With r2SCAN+rVV10, we obtain for the band of the O-H stretch of weakly hydrogen-bonded OH bonded to Si (one mode per cell) at the reacting site before the step O-SiMe3* + SiH2(NEt2)2 → O-SiH2(NEt2)* + SiMe3(NEt2) (earlier: SiMe3(NMe2) binds at O-H and loses NMe2 as HNMe2) on OH-terminated α-cristobalite SiO2(101) with 4.9 single Si-OH groups per nm² (cell area 1.6 nm²) (remark: such values missed their lab check in r2SCAN+rVV10) a harmonic normal-mode frequency of 3695 cm^-1 and a harmonic vibrational frequency upon H-to-D isotopic substitution of 2691 cm^-1.